Computed values

Hf$_{3}$Ti$_{2}$MoN$_{6}$ (space group Pm), chlorine substituting for nitrogen (Cl$_\text{N}$) (next to 1 Hf, 2 Mo and 3 Ti), dopant: Cl, 16.7% | DFT-PBEsol | DOS within ~0.4 eV of E$_{F}$: 0.371 states/eV per atom
NbW$_{2}$Mo$_{2}$ (space group Cm), (010) surface plane, film thickness 6.8 Å | DFT-PBE | DOS within ~0.2 eV of E$_{F}$: 1.038 states/eV per atom
ordered Hf$_{0.5}$Zr$_{0.5}$S$_{2}$, nanosheet | DFT-HSE06 | calculated band gap: 2.0 eV
baddeleyite-type TiO2 (space group P21/c), (001) surface, 4.9 Å film | DFT-PBEsol | E$_{vac}$ − E$_{CBM}$: 4.6 eV; vs measured: TiO2 (phase not stated): electron affinity 4 eV
Hg$_{4}$ZnCdTe$_{6}$ (space group C2) | DFT-PBE (remark: doubtful) | b-axis lattice constant: 4.865 Å
Mg4TeSe3 (space group R3m) | DFT-PBEsol | cell volume per atom: 28 Å³ per atom
In$_{2}$AlP$_{3}$ (space group Imm2), (010) surface plane, film thickness 18.2 Å | PW91 | calculated minimum vertical band gap: 1.522 eV
SiC (space group P6$_{3}$/mmc), neutral silicon vacancy (V$_\text{Si}$), cell size N$_{atoms}$ = 48 | GFN1-xTB (tight binding) | DOS within ~0.4 eV of E$_{F}$: 0.303 states/eV per atom
rock-salt ZnO (space group Fm-3m), (001) surface plane, film thickness 4.3 Å | rigid-ion Morse (force field) | E$_{surf}$: 1.0 J/m²
Ge$_{5}$C$_{3}$ (space group Cm), (010) surface plane, film thickness 5.0 Å | DFT-PBEsol | ionisation energy: 4.8 eV
K$_{2}$RbAu$_{3}$Sb$_{2}$ (space group R3m) | PET-MAD-S 1.6 (machine-learned potential) | VRH shear modulus G: 7.86 GPa | VRH-averaged elastic modulus E: 21.16 GPa | highest Γ-point phonon frequency of the simulation cell: 185.8 1/cm | mixing energy relative to Rb$_{3}$Au$_{3}$Sb$_{2}$ and K$_{3}$Au$_{3}$Sb$_{2}$ in the R-3m structure: 10.77 meV per atom | isotropic Poisson ratio (VRH): 0.345 | polycrystalline longitudinal elastic wave velocity v$_{l}$: 2.257 km/s
CoNiCu2 (space group I-4m2) | DFT-PBEsol | cell volume per atom: 11 Å³ per atom
AgCuIn$_{4}$ (space group I422), (100) surface plane, film thickness 13.5 Å | DFT-PBEsol | mean NN distance: 2.732 Å | extent of the slab's atomic coordinates along the surface normal: 12.15 Å | minimum distance between any two atoms: 2.667 Å
ScNbSi$_{4}$ (space group Amm2), (010) surface plane, film thickness 5.5 Å | SevenNet-l3i5 (machine-learned potential) | E$_{surf}$: 1.8 J/m²
Ga$_{3}$PAs$_{2}$ (space group P3m1), neutral phosphorus-on-arsenic antisite defect (P$_\text{As}$) (site 1 of 2), biaxially strained by -0.75% in the (0001) plane ({111} in cubic notation), cell of 24 atoms | DFT-PBE | average displacement of first-nearest-neighbor atoms away from the defect site: -0.060 Å | maximum host-atom displacement: 0.080 Å
HfTi$_{5}$N$_{6}$ (space group C2/m), (100) surface plane, film thickness 9.0 Å | MACE-MPA-0 (machine-learned potential) | E$_{surf}$: 2.5 J/m²